hydroxylated wurtzite ZnO(0001), with 5.6 bridging OH per nm², surface O atom (bonded to 2 H and Zn; donating an H bond to O; 0.6 Å above the adsorbate-free surface's top heavy atom) beside intact adsorbed CO2, coverage 0.92 per nm² by r²SCAN ΔSCF on r²SCAN+rVV10 geometries (remark: the slab has an unscreened polarization field; a bond of the surface opens) => final-state (screening) part of the O 1s shift (relative to the substrate's own line) 1.98 eV